DFT-r2SCAN predicts that Hf3CoNi2Al3 [P-62m] has a DOS at the Fermi level (SOC included) of 0.56 per eV per atom and a cohesive energy Ec including the spin-orbit interaction of 5.34 eV atom⁻¹.
DFT-r2SCAN gives manganese gallium nitride (Mn3GaN) [Pm-3m] an interband contribution to ε2 at 3 eV of 13 and an interband contribution to ε2 at 5 eV of 7.5.
DFT-r2SCAN predicts that Rh5GaSn2 [Pbam] has an E_form of -0.5 eV atom⁻¹.
DFT-r2SCAN gives La5Al2Bi [I4/mcm] a net magnetic moment μ of 0.1 Bohr magnetons per atom.